Computed values

At the SCAN+rVV10 level, Sr$_2$PtNi$_3$ (R-3m) (remark: doubtful: it includes the strain energy of another functional's geometry) shows an enthalpy of formation of -0.25 eV/atom.
According to LDA, TiZr$_2$S$_3$Se$_3$ (P3m1) (remark: doubtful: the gap is so narrow that the bands may be crossed or inverted) has a calculated lowest direct band-gap energy E$_{dir}$ of 0.204 eV.